Computed values

Crystal; Symmetry; Case; Theory; Remark; Highest Γ-point phonon frequency [cm^-1]
MgAg₃ intermetallic; No. 59; -; PET-MAD-S 1.6 (machine-learned potential); without LO-TO splitting; 214
Ti5Ge3Se; P63/mcm; -; MACE-MPA-0 (machine-learned potential); without LO-TO splitting; 355
ordered Si₀.₅Sn₀.₅; No. 186; +3% biaxial (0001) strain at constant perpendicular cell length; WC; without LO-TO splitting; 324
SrTaB4; P6/mmm; -; MACE-MPA-0 (machine-learned potential); without LO-TO splitting; 612